{"compound": "Sn substituting for Ru at the Σ5 (310)[001] symmetric tilt grain boundary in RuAl with the CsCl structure", "system": "solute on the Ru site 0.6 Å away from the interface plane, boundary area of 0.84 nm² per solute atom", "method": "r²SCAN", "remark": "not checked against measurements", "segregation energy E_seg (zero: solute substituting in bulk RuAl, negative: bound) [eV]": 0.31}
{"compound": "P_Al substitutional defect at the coincidence interface between RuAl(110) and O-terminated SiO2(0001) (α-quartz)", "system": "solute substitution for Al at a distance of 2.8 Å from the interface plane, one solute per 1.26 nm², 10:6 surface-cell coincidence, 0° rotation, strain on SiO2 1.1% and -1%", "method": "r²SCAN", "remark": "not checked against measurements; an idealized interface, with no sites tried inside the SiO2; the partner has distorted; may not be fully relaxed; the host has moments that may be an artifact; the interface was relaxed in a higher electronic state", "segregation energy E_seg (zero: solute substituting in bulk RuAl, negative: bound) [eV]": -0.02}